First-principles data

Crystal, Space group, System, Functional, Donor ionisation energy E_CBM − E_D from the HSE06 hybrid functional [eV], HSE06-calculated depth ΔE of the deepest defect level from the closer of E_c and E_v [eV]
cubic cesium platinum hydride (Cs2PtH6), Fm-3m, Ba_Cs defect, the study of a defect in HSE06 (on r2SCAN's structures), 0.48, 0.48
rhombohedral sodium magnesium hydride, R-3, Ca_Na defect, the study of a defect in HSE06 (on r2SCAN's structures), 0.50, 0.50
Rb2PtH6, Fm-3m, Ba on Rb's site, the study of a defect in HSE06 (on r2SCAN's structures), 0.47, 0.47